We ran PBEsol on a (112̄0)-oriented Al₂As₃B surface (space group P3m1) (7.7 Å film) and found that its electron affinity is 4.39 eV.

We ran PBE on a (112̄0)-oriented ClHLi₂ surface (space group R3̄m) (8.3 Å film) and found that its electron affinity is 1.81 eV.